Simulation summary

Calculations on S-doped Σ3 (111)[1-10] symmetric tilt grain boundary of fcc Rh (one segregated atom for every 0.75 nm² of boundary) with r²SCAN (remark: this method missed its lab check) yield a segregation energy at the most stable site, relative to a substitutional site in bulk Rh (negative = favorable segregation) of -0.08 eV.